Calculated properties

## bare Cu(111) slab, inhibitor layer of 1-hexyne (bound by BuCCH → C6H9* + ½ H2), lateral cell area 1.48 nm², 0.7 molecules per square nanometre
r2SCAN+rVV10 results
mean length of the C-Cu bonds to the surface: 2.08 Å
mean Bader charge of a molecule's largest adsorbed fragment: -0.49 e
change in the cell's dipole moment from the uninhibited surface (positive if its positive end points outward): 0.53 e Å